Calculated properties

HSE06 hybrid DFT run on barium strontium zirconium oxide Ba2Sr4ZrO8 (space group No. 139) (remark: doubtful: it includes the strain energy of another functional's geometry) finished: energy of mixing from Sr6ZrO8 and Ba6ZrO8 in the Fm-3m structure = 33.61 meV/atom
mTASK run on beryllium cadmium selenide BeCdSe2 (space group No. 115), +1% biaxial (001) strain at constant perpendicular cell length finished: calculated smallest direct gap = 3.226 eV
TM run on Mg3NBi (space group No. 221) finished: mean electron mass = 0.20 electron masses
HSE06 hybrid DFT run on magnesium mercury telluride Mg2Hg5Te7 (space group No. 160) finished: calculated smallest direct gap = 0.357 eV, hole mass (harmonic mean over directions) = 0.096 m_e
DFT-LDA run on Pt3AuAl8 (space group Pm-3m) finished: volume = 17.0 Å³ per atom
HSE06 hybrid DFT run on Ba2Ni3Ga (space group Pmm2) finished: lowest optical phonon at the zone centre (negative if imaginary) = 62.55 cm⁻¹
DFT (PBEsol) run on Mn4AlC (space group I422) finished: volume = 9.8 Å³ per atom
HSE06 hybrid DFT run on LaSi2NbO8 (space group No. 119) finished: calculated smallest direct gap = 3.888 eV